Computed values

Ca₄MgTe₅ (#166) by r2SCAN -> atomic volume 31.3 Å³/atom
VWFe₂ (#123) by PET-OMat-S (machine-learned potential) -> atomic volume 12.4 Å³/atom
Ga₂S₂Te (#166) by LDA -> atomic volume 20.6 Å³/atom
TaNb₁₀ (#12) by r2SCAN -> atomic volume 18.0 Å³/atom
BaPdAgZn (#160) by PBEsol -> atomic volume 23.9 Å³/atom
Ba6ZnIn3Ge4 (C2) by PET-MAD-S 1.6 (machine-learned potential) -> atomic volume 33.4 Å³/atom
LaInO (#129) by PBEsol -> atomic volume 23.1 Å³/atom
Y₂RhPd (#225) by SevenNet-0 (machine-learned potential) -> atomic volume 21.1 Å³/atom